Compound & Space group & System & measured & Functional & Remark & Result \\
\hline
orthorhombic BiTeY2 & Imma & - & - & TM & doubtful: it includes the strain energy of another functional's geometry & energy relative to the R-3m order -3.068 meV/atom \\
tetragonal Na2O4RbV & I-42m & - & - & PET-MAD-S 1.6 (machine-learned potential) & without LO-TO splitting & highest zone-center phonon 819 cm⁻¹ \\
Ti5Mo3 & P4/mmm & -1.5% uniaxial strain along [001] & - & MS-B86bl & - & volume 16.2 Å³ per atom \\
HfZr3Co4Pt4In4 & P-43m & spins tetrahedral & - & DFT-PBEsol & - & mean distance to the nearest neighbour 2.766 Å \\
monoclinic Mo2S4SnTe2 & Cm & - & - & hybrid DFT (HSE06) & doubtful & calculated smallest direct gap 0.782 eV \\
monoclinic H2KO3PS & Cm & - & - & vdW-DF & - & electron effective mass 0.48 electron masses \\
CrPd3 & I4/mmm & at 7.5 GPa & - & DFT (r2SCAN) & - & volume 14.3 Å³ per atom \\
Sr2Ag2MgO2Se2 & I4/mmm & - & - & DFT-PBEsol & - & volume 17.9 Å³ per atom \\
monoclinic ordered Hf0.25Ti0.75Si0.5Ge0.5 & Pm & - & - & DFT-PBEsol & - & formation energy -0.77 eV per atom \\
Cs2GeClBr3 & Immm & - & - & GAM & - & onset of strong absorption (10 per μm) 2.356 eV; refractive index at 589 nm 2.472; refractive index at 193 nm 1.641; extinction coefficient at 193 nm 0.694 \\
tetragonal C2Mg & P4_2/mnm & - & - & r2SCAN+rVV10 & - & volume 12.6 Å³ per atom \\
ThRhAs & F-43m & on the lattice of ThRhSb & - & r2SCAN+SOC & doubtful: the gap is so narrow that the bands may be inverted & hole mass (harmonic mean over directions) 0.143 m_e \\
hexagonal RbTe & P-62m & at 0.5 GPa & - & DFT (r2SCAN) & - & hole mass (harmonic mean over directions) 1.324 m_e \\
orthorhombic Cr2Nb6Sn & Imm2 & +3% biaxial strain in the (001) plane & - & DFT-PBEsol & - & calculated band gap 0.00 eV \\
CoPdNi2Si4 & Pm & -1.5% biaxial strain in the (001) plane & - & DFT-PBEsol & - & volume 12.2 Å³ per atom \\
tetragonal CoTa & P4/nmm & - & - & DFT-PBEsol & doubtful: it relaxed to a cell whose proportions differ from the given one's by over 8% & formation energy -0.11 eV per atom \\
cubic Cu3MoS4 & P-43m & on the lattice of MoCu3Se4 & - & DFT-PBEsol & - & elastic constant C44 17.74 GPa; largest spin moment on one atom 0.501 μB; Poisson's ratio (Hill average) 0.284; longitudinal speed of sound in a polycrystal 3.525 km/s; transverse speed of sound in a polycrystal 1.935 km/s; elastic Debye temperature 232.9 K \\
Sc3CuPt & P2/m & - & - & hybrid DFT (HSE06) & - & calculated band gap 0.00 eV \\
beta-OPb & - & +1% uniaxial strain along [010] & unstrained OPb (massicot (β), Pbcm): band gap 2.8 eV (approximate value) & DFT (LDA) & - & calculated band gap 1.96 eV \\
rhombohedral BGa2InSb4 & R3m & - & - & DFT-PBEsol & - & density of states within about 0.2 eV of the Fermi level 0.083 states/eV per atom; shear modulus (Hill average) 29.22 GPa; Young's modulus (Hill average) 74.47 GPa; elastic constant C11 91.97 GPa; elastic constant C12 34.96 GPa; elastic constant C13 30.58 GPa \\
rhombohedral AgNi2Sn4 & R-3m & - & - & PET-OMat-S (machine-learned potential) & - & shear modulus (Hill average) 31.77 GPa; Young's modulus (Hill average) 83.39 GPa; elastic constant C11 114.7 GPa; elastic constant C12 55.79 GPa; elastic constant C13 49.46 GPa; elastic constant C33 128.1 GPa \\
tetragonal Al3CoCu2 & P4/mmm & - & - & PBEsol+DMFT & - & largest lasting moment of a d shell in the paramagnet 0.302 μB; largest instantaneous moment of a d shell 1.319 μB; mass enhancement of the quasiparticles 1.434 \\
cubic CaNaP & F-43m & - & - & DFT (LDA) & - & electron effective mass 0.69 electron masses \\
tetragonal C7GeSn8 & P-4 & - & - & DFT (r2SCAN) & - & formation energy 0.84 eV per atom \\
HfAu2 & I4/mmm & at 6 GPa & - & WC & without LO-TO splitting & highest zone-center phonon 158 cm⁻¹ \\
monoclinic Fe2Ni5Pd2 & C2/m & +1.5% biaxial strain in the (010) plane & - & SevenNet-l3i5 (machine-learned potential) & - & energy relative to the unstrained cell 2.647 meV/atom; mean in-plane stress, positive in tension 2.270 GPa \\
rocksalt OZn & Fm-3m & -1.5% uniaxial strain along [001] & unstrained OZn (rock salt, Fm-3m): density 6.91 g/cm³ & hybrid DFT (HSE06) & - & density 6.944 g/cm³; mean distance to the nearest neighbour 2.105 Å; shortest distance from O to its first shell of neighbours 2.105 Å; longest distance from O to its first shell of neighbours 2.150 Å; mean transverse strain 0.595 % \\
monoclinic Hg6S2SeTe3 & C2/m & on the lattice of Pb6S2SeTe3 & - & DFT (r2SCAN) & - & calculated band gap 0.00 eV \\
Mn2N & Pbcn & spins ferromagnetic & - & DFT-PBEsol & - & volume 9.3 Å³ per atom \\
tetragonal ordered MgSn0.5Si0.5N2 & I-42m & - & - & DFT (r2SCAN) & - & volume 12.1 Å³ per atom \\
rhombohedral ordered Ga0.375Al0.625P0.875As0.125 & R3m & - & - & hybrid DFT (HSE06) & - & calculated band gap 2.14 eV \\
rhombohedral CaFeO6Sb2 & R3 & - & - & DFT-PBEsol & - & shear modulus (Hill average) 30.83 GPa; Young's modulus (Hill average) 81.57 GPa; elastic constant C11 196.8 GPa; elastic constant C12 127.4 GPa; elastic constant C13 70.73 GPa; elastic constant C33 50.26 GPa \\